First-principles data

Q: What does PBE+D3(BJ) give for rhombohedral antimony sulfide (Sb2S3) (space group R-3m, No. 166) (biaxially strained by +0.75% in the (0001) plane)?
A: The strain normal to the (0001) plane is -0.775 %.

Task: estimate the DFT-PBE result for rhombohedral hafnium niobium carbide HfNb4C5 (space group R-3m, No. 166) (biaxially strained by -1.2% in the (0001) plane).
Answer: strain normal to the (0001) plane 0.797 %